Calculations on iron substituting for hafnium (Fe_{Hf}) in monoclinic hafnium oxide in P2₁/c (total magnetization (μB): 4 for q = 0, 5 for q = -1) with DD-r2SCAN (remark: the spin is unsure; such values missed their lab check) yield a vertical optical emission energy, conduction band to defect, charge 0 before capture of 4.51 eV. Calculations on Os on Si's site in 4H-SiC in P63mc (on the quasi-cubic site of Si, net spin 1 μB at charge +1 and 0 μB at charge 0, in a metastable form at charge 0) with DFT-HSE06 (remark: such energies were too low in their lab check) yield a vertical optical emission energy, conduction band to defect, charge +1 before capture of 1.79 eV, a Franck-Condon photoionization energy for electron release from charge 0 of 2.28 eV, a vertical emission energy for radiative hole capture at charge state 0 of 0.87 eV and a vertical valence-band-to-defect transition energy, initial charge +1 of 1.35 eV. Calculations on an iron interstitial (Feᵢ) in beta-silicon nitride (total magnetization (μB): 4 for q = +2, 3 for q = +1) with HISS (remark: such values missed their lab check) yield a vertical optical emission energy, conduction band to defect, charge +2 before capture of 4.11 eV, a Franck-Condon photoionization energy for electron release from charge +1 of 5.38 eV, a vertical emission energy for radiative hole capture at charge state +1 of 1.24 eV and a vertical valence-band-to-defect transition energy, initial charge +2 of 2.52 eV.